Computed values

We ran HISS on a (110)-oriented surface of Mn1 Mo1 Nb1 Ta1 [P4mm, no. 99] (8.8 Å thick layer) and found that its calculated band gap is 0.00 eV.

We ran hybrid DFT (HSE06) on a neutral iridium vacancy in Ir2 La1 O6 [P-31m, no. 162] (supercell of 27 atoms) (remark: doubtful) and found that its net spin magnetisation per cell is 6 Bohr magnetons and its maximum spin magnetic moment on a single atom is 1.417 Bohr magnetons.

We ran HSEsol on a titanium-for-indium substitution in CuAl2-type AgIn2 (1-in-16 replacement) (remark: doubtful: the cell isn't fully relaxed) and found that its electronic density of states near the Fermi level (within about 0.4 eV) is 0.357 states/eV per atom, its DOS spin polarization near E_F is 6.70 %, its net spin magnetisation per cell is 1.655 Bohr magnetons and its maximum spin magnetic moment on a single atom is 1.534 Bohr magnetons.

We ran rMS-RPBEl on Ge1 Sc4 Si3 [Cm, no. 8] and found that its electronic density of states near the Fermi level (within about 0.4 eV) is 0.497 states/eV per atom.

When an isolated sheet of Re2 S1 Se1 Te2 [P-1, no. 2] (1-layer) is calculated with HISS, the ionization potential is 5.66 eV.

When Mg3CdHg4Se8 [C2] is calculated with PET-OMat-S (machine-learned potential) (remark: doubtful: it relaxed to a cell whose proportions differ from the given one's by over 8%), the incompressibility is 13 GPa.

We ran hybrid DFT (HSE06) on I6 K2 Mn1 [Fm-3m, no. 225] and found that its ΔE_f is -0.99 eV atom⁻¹.

When C1 Nb2 Se2 [P-3m1, no. 164] is calculated with r2SCAN+D3(BJ), the electronic density of states near the Fermi level (within about 0.4 eV) is 0.226 states/eV per atom.